DFT results

r²SCAN predicts that the (100) surface of CrH2 [I4/mmm] (ending in CrH2 over CrH2) has a mean tensile surface stress (τ_11 + τ_22)/2 of 0.6 N/m. r²SCAN gives the (001) BeZnSn₂As₄ surface [I4̄, No. 82] (top layer half a layer of As, then ZnSn, from the bulk band edges) an ionisation energy of 5.06 eV. r²SCAN gives a random solid solution of Sr₃Al₂Sn₁.₅Si₀.₅ [Immm, No. 71] a cell volume per atom of 30.9 Å3/atom. r²SCAN gives the (101̄0) Ni₂In₃ surface [P3̄m1, No. 164] (top layer half a layer of In, then NiIn) a work function of 4.35 eV. PBE0 predicts that a complex of a substitutional W impurity at the Hf site and a substitutional Y impurity at the Hf site in HZO [Pc, No. 7] (ordered mixed crystal) (remark: some electrons of W_Hf–Y_Hf(-4) may be the host's own; some electrons of W_Hf–Y_Hf(-5) may be the host's own; W_Hf–Y_Hf(-5) may not be converged) has an ε(-5/-4) − E_v of 5.83 eV. HSE predicts that Mg on Zr's site next to Si on Zr's site in monoclinic ZrO2 [P21/c] (remark: the host may rearrange around Mg_Zr–Si_Zr(+1); a lower state of Mg_Zr–Si_Zr(+1) may be missing; shallow levels aren't counted) has a highest stable charge state of 1 e. r2SCAN with HSE06 band edges gives a C self-interstitial in 15R-silicon carbide [R3m, No. 160] a luminescence band width at room temperature for capture of a hole by the defect with charge 0 of 0.52 eV. DD-RSH-CAM gives Sb on Sn's site in SrSn(PO4)2 [C2/c] an ε(-1/+1) − E_v of 5.71 eV and an E_c − ε(-1/+1) of 2.68 eV. r2SCAN+rVV10 with HSE06 band edges gives a missing As atom in AgIn₂AsS₂ [I4̄m2, No. 119] (remark: further charges may be stable) an ε(-1/+1) − E_v of 0.41 eV and an E_c − ε(-1/+1) of 0.39 eV. r2SCAN with HSE06 band edges gives antisite Ca on the Ga sublattice in Ca₅Ga₆O₁₄ [Cmc2₁, No. 36] (8b position, fractional coordinates 0.24, 0.1, 0.27) (remark: further charges may be stable) a PL FWHM (300 K, electron capture, initial charge 0) of 0.65 eV. HSE gives the (001) silver zinc tin sulfide surface [I4̄2m, No. 121] (top layer half a layer of Ag, then 2 S, from the bulk band edges) an ionisation energy of 5.57 eV. HSE predicts that the (101̄1) BaMg₂Bi₂ surface [P3̄m1, No. 164] (top layer Mg, then Bi, from the bulk band edges) has an ionisation energy of 3.80 eV.